At the r2SCAN, against HSE06's band edges level, substitutional iron on the aluminum site in SnAl$_{2}$O$_{5}$ in Cmcm, no. 63 shows a depth of the donor charge transition level from the CBM of 3.22 eV, a defect acceptor level above the valence band edge of 4.33 eV and an ionization energy of the deepest defect level, measured from the nearer band edge of 1.88 eV.
According to r2SCAN+rVV10, interstitial Ag in HgCdTe2 in R3m has an interstitial silver binding energy of -1.17 eV and a change in cell volume induced by one extra silver atom of 19.8 Å^3.
At the DFT (r2SCAN) level, a (011)-oriented Cd$_{2}$GeO$_{4}$ surface in Pnma, no. 62 (remark: perhaps lowered by a distortion) shows a surface formation energy of 0.66 J m⁻².
According to DFT (r2SCAN), a neutral vacancy on the nitrogen sublattice in Y$_{8}$N$_{7}$ in Fm-3m, no. 225 has a change in net spin moment caused by a single vacancy of 0.00 μ_B.
At the DFT (r2SCAN) level, Ti15SbS32 in R-3m shows a formation energy from the elements of -1.40 eV/atom.
At the DFT (r2SCAN) level, GaZr$_{3}$N in Cmcm, no. 63 shows a magnetization M of 0.00 μB per atom.
At the DFT (r2SCAN) level, a (01-18)-oriented ScAsO$_{3}$ surface in R3c, no. 161 shows a surface formation energy of 0.17 J m⁻².
According to DFT (r2SCAN), a (211)-oriented AlMoHf surface in Imma, no. 74 has a WF of 3.98 eV.
At the a hydrogen-like model (on r2SCAN+rVV10's band mass) level, an interstitial silver atom in HgCu$_{2}$SiTe$_{3}$S in Cm, no. 8 (remark: a hydrogen-like estimate) shows a depth of the donor charge transition level from the CBM of 0.01 eV and an ionization energy of the deepest defect level, measured from the nearer band edge of 0.01 eV.
At the DFT (r2SCAN) level, Ti6O in P-31m shows a shear modulus of 70 GPa and a Young's modulus E of 181 GPa.
According to hybrid DFT (HSE06), GaPSe$_{2}$S$_{2}$ in P2$_{1}$/c, no. 14 has a theoretical band gap of 2.54 eV.
According to DFT (r2SCAN), the (100) surface of Sc3ZrO in Cm (remark: on the O side of (100), next to Sc) has an E$_{a}$(NH$_{3}$* dissociation, r2SCAN) of 0.37 eV, a final-state energy for NH$_{3}$ dissociation onto adjacent sites (r2SCAN) of -2.96 eV and a r2SCAN TS energy for NH$_{3}$ dissociation relative to the gas-phase molecule and clean surface of -0.679 eV.
According to the study of a defect (r2SCAN, against HSE06's band edges), an interstitial copper atom in alpha-quartz SiO$_{2}$ in P3$_{2}$21, no. 154 has a defect formation energy E$_{f}$ (E$_{F}$ at midgap, most favorable chemical potentials) of 2.29 eV and an interstitial formation energy at mid-gap (elemental reference) of 2.29 eV.
According to RPA, on RPBE's structures, a (0001)-oriented Hf$_{2}$ScN$_{3}$ surface in P-3m1, no. 164 has a CO adsorption energy E$_{ads}$ calculated within the random-phase approximation (RPA) of -1.49 eV.
At the r2SCANh level, Ti$_{7}$NbC$_{16}$O$_{48}$ in P-1, no. 2 (remark: the magnetic order is undecided) shows a magnetization M of 0.01 μB per atom.
According to r2SCAN+U, VTi$_{7}$Si$_{8}$O$_{28}$ in C2, no. 5 (remark: the magnetic order is undecided) has a magnetization M of 0.00 μB per atom.
At the DFT (r2SCAN) level, cotunnite-type BaBr$_{2}$ shows a B$_{0}$ of 27 GPa. In experiments on it, the bulk modulus is 38.6 GPa.
According to DFT (r2SCAN), bcc V has a theoretical density of 6.38 g/cm³, a cohesive energy of the solid of 4.67 eV/atom and a DOS at the Fermi level of 1.67 per eV per atom. When it is measured, the density is 6.1 g/cm³ (bcc) and the cohesive energy is 123 kcal/mol (bcc, heat of sublimation).
According to r2SCAN+rVV10, NaAsS$_{2}$ in R-3, no. 148 has a magnetization M of 0.00 μB per atom.
At the DFT (r2SCAN) level, the (210) surface of V8N in P42/mnm shows a surface formation energy of 2.89 J m⁻².
According to DFT (r2SCAN), a (110)-oriented Ta$_{3}$Si$_{4}$ surface in I4/mmm, no. 139 has a surface formation energy of 2.06 J m⁻².
At the DFT (r2SCAN) level, Al$_{6}$PdSr in P4/mmm, no. 123 shows a magnetization M of 0.00 μB per atom.
At the r2SCAN+U level, V$_{6}$O$_{13}$ in C2/m, no. 12 shows an interstitial lithium storage capacity of 102 mAh/g.
According to r2SCAN+rVV10, CdPbTe$_{2}$ in R-3m, no. 166 has a magnetization M of 0.00 μB per atom.
At the r2SCAN+rVV10 level, Bi$_{2}$ZnCa$_{2}$ in Cmc2$_{1}$, no. 36 (remark: another defect is cheaper) shows an energy cost of the most favourable interchange of two atoms of different species of 1.77 eV.
According to r2SCAN+rVV10, a (100)-oriented A15 AuTa$_{3}$ surface has a surface formation energy of 2.90 J m⁻².
According to the study of a defect (r2SCAN+rVV10, against HSE06's band edges), an interstitial hydrogen atom in GeAsSe in Pnna, no. 52 has a defect formation energy E$_{f}$ (E$_{F}$ at midgap, most favorable chemical potentials) of 1.38 eV.
According to r2SCAN+rVV10, a (11-20)-oriented CdMg$_{2}$TeSe$_{2}$ surface in P3m1, no. 156 has a valence band maximum below the vacuum level of 5.68 eV.
At the DFT (r2SCAN) level, the (110) surface of Li2PtIn in F-43m shows a WF of 3.89 eV.
According to hybrid DFT (HSE06), Nd$_{4}$O$_{4}$S$_{3}$ in Amm2, no. 38 (remark: 4f levels left out) has a theoretical smallest direct band-gap energy E$_{g}$,dir of 3.25 eV.
At the hybrid DFT (HSE06) level, Al$_{2}$Rb$_{2}$Sb$_{2}$O$_{7}$ in P-3m1, no. 164 shows a theoretical smallest direct band-gap energy E$_{g}$,dir of 4.81 eV and a theoretical E$_{gap}$ with SO coupling of 4.64 eV.
At the DFT (r2SCAN) level, In24WSi23O72 in C2 shows a formation energy from the elements of -2.33 eV/atom.